Computed values

With PBE0-D3(BJ)//ωB97X-D3(BJ), we obtain for the gas-phase dissociation SnMe(SiH3) → Sn(SiH3) + CH3 (remark: not checked against measurements) a BDE(0 K) of 2.23 eV.
Calculations on the gas-phase dissociation InH2(OiPr) → InH(OiPr) + H with r²SCAN-D4//ωB97X-D3(BJ) (remark: not checked against measurements) yield a BDE(0 K) of 2.78 eV.
Calculations on the gas-phase dissociation ZnMe → Zn + CH3 with CCSD(T)//ωB97X-D3(BJ) (remark: not checked against measurements) yield a BDE(0 K) of 0.66 eV.
Calculations on the loss of PH3 from BH2(PH3) to give BH2 in the gas phase with r²SCAN-D4//ωB97X-D3(BJ) (remark: not checked against measurements) yield a BDE(0 K) of 1.71 eV.
Calculations on the gas-phase dissociation InH2(tBu) → InH(tBu) + H with B2GP-PLYP-D3(BJ)//ωB97X-D3(BJ) (remark: not checked against measurements) yield a BDE(0 K) of 2.84 eV.
Calculations on the MoO(OH)2 + O channel of gas-phase MoO2(OH)2 dissociation with r²SCAN-D4//ωB97X-D3(BJ) (remark: not checked against measurements; a ground state's spin is unsure) yield a BDE(0 K) of 6.87 eV.
Calculations on the loss of OH from SnF3(OH) to give SnF3 in the gas phase with PBE0-D3(BJ)//ωB97X-D3(BJ) (remark: not checked against measurements) yield a BDE(0 K) of 3.48 eV.
With CCSD(T)//ωB97X-D3(BJ), we obtain for the gas-phase dissociation PHMe → PH + CH3 (remark: not checked against measurements) a BDE(0 K) of 2.79 eV.
Calculations on the gas-phase dissociation P(OMe)3 → P(OMe)2 + OCH3 with r²SCAN-D4//ωB97X-D3(BJ) (remark: not checked against measurements) yield a BDE(0 K) of 3.66 eV.
With CCSD(T)//ωB97X-D3(BJ), we obtain for the fragmentation of PO into phosphorus and oxygen atoms in the vapor phase (remark: not checked against measurements) a BDE(0 K) of 5.99 eV.
With r²SCAN-D4//ωB97X-D3(BJ), we obtain for the gas-phase dissociation Ir(Me-amd)(C2H4)2 → Ir(C2H4)2 + Me-amd (Me-amd: N,N'-dimethylacetamidinato) (remark: not checked against measurements) a BDE(0 K) of 3.38 eV.
With PBE0-D3(BJ)//ωB97X-D3(BJ), we obtain for the gas-phase dissociation In(NMe2) → In + NMe2 (remark: not checked against measurements) a BDE(0 K) of 2.36 eV.
With CCSD(T)//ωB97X-D3(BJ), we obtain for the fragmentation of LuF into lutetium and fluorine atoms in the vapor phase (remark: not checked against measurements; includes a large, rough spin-orbit shift; an atom's spin-orbit lowering may be too small) a BDE(0 K) of 7.37 eV.
Calculations on the loss of OH from BCl(OH)2 to give BCl(OH) in the gas phase with r²SCAN-D4//ωB97X-D3(BJ) (remark: not checked against measurements) yield a BDE(0 K) of 6.04 eV.
With CCSD(T)//ωB97X-D3(BJ), we obtain for the gas-phase dissociation ZnMe(O2CH) → ZnMe + O2CH (remark: not checked against measurements) a BDE(0 K) of 4.93 eV.
With r²SCAN-D4//ωB97X-D3(BJ), we obtain for the gas-phase dissociation IrCp(CO)(N2) → Ir(CO)(N2) + Cp (remark: not checked against measurements) a BDE(0 K) of 3.44 eV.
With PBE0-D3(BJ)//ωB97X-D3(BJ), we obtain for the gas-phase dissociation Ni(CO)3(NCMe) → Ni(CO)2(NCMe) + CO (NCMe: acetonitrile) (remark: not checked against measurements) a BDE(0 K) of 1.05 eV.
With ωB97M-V//ωB97X-D3(BJ), we obtain for the LaCl + Cl channel of gas-phase LaCl2 dissociation (remark: not checked against measurements; a ground state's spin is unsure; spin-contaminated) a BDE(0 K) of 5.18 eV.
Calculations on the gas-phase dissociation InEt2Cl → InEt2 + Cl with B2GP-PLYP-D3(BJ)//ωB97X-D3(BJ) (remark: not checked against measurements) yield a BDE(0 K) of 4.32 eV.
With r²SCAN-D4//ωB97X-D3(BJ), we obtain for B(OH) → B + OH (gas phase) (remark: not checked against measurements) a BDE(0 K) of 6.63 eV.
With ωB97M-V//ωB97X-D3(BJ), we obtain for the gas-phase dissociation RuCpH(CO)2 → RuCp(CO)2 + H (remark: not checked against measurements) a BDE(0 K) of 3.17 eV.
Calculations on the NbS + S channel of gas-phase NbS2 dissociation with PBE0-D3(BJ)//ωB97X-D3(BJ) (remark: not checked against measurements) yield a BDE(0 K) of 4.87 eV.
Calculations on the IrOCl + Cl channel of gas-phase IrOCl2 dissociation with CCSD(T)//ωB97X-D3(BJ) (remark: not checked against measurements; some of this molecule's thresholds have a large triples correction; spin-contaminated) yield a BDE(0 K) of 2.76 eV.
Calculations on the SeCl + H channel of gas-phase SeHCl dissociation with B2GP-PLYP-D3(BJ)//ωB97X-D3(BJ) (remark: not checked against measurements) yield a BDE(0 K) of 2.91 eV.